When Zn4CdSe4S (312) (I-4) is calculated with band alignment in G0W0 (on r2SCAN's bands), the ionisation potential of the most stable crystal face from one-shot GW is 6.94 eV and the electron affinity from one-shot GW is 4.30 eV.

When Sb2Se2S (100) (Pnma) is calculated with band alignment in G0W0 (on r2SCAN's bands), the ionisation potential of the most stable crystal face from one-shot GW is 5.92 eV and the electron affinity from one-shot GW is 4.50 eV.